Task: estimate the rev-vdW-DF2 result for the band of the bend of OH bonded to Si (the 2nd highest in wavenumber of 4 such; one mode per cell) at the reacting site after the step O-H* + Si(nPr)(OMe)3 → O-Si(nPr)(OMe)2* + MeOH on (101) surface of α-cristobalite SiO2 with 4.9 Q³ silanols/nm² (simulation cell of 1.6 nm²) (remark: not checked against measurements; the product may have lower forms).
Answer: infrared band strength per cell for out-of-plane polarisation 2.3 km/mol